First-principles data

formula; space group; case; theory; nearest-neighbour Ti–As distance, charge state +1 [angstrom]; distance of the Ti atom from the lattice site, charge +1 [angstrom]; nearest-neighbour Ti–As distance, charge state 0 [angstrom]; distance of the Ti atom from the lattice site, charge 0 [angstrom]; nearest-neighbour Ti–As distance, charge state -1 [angstrom]; distance of the Ti atom from the lattice site, charge -1 [angstrom]
Al2SbAs; P-4m2; Ti on Al's site, an ordered alloy; r²SCAN+rVV10; 2.50; 0.13; 2.53; 0.23; 2.57; 0.14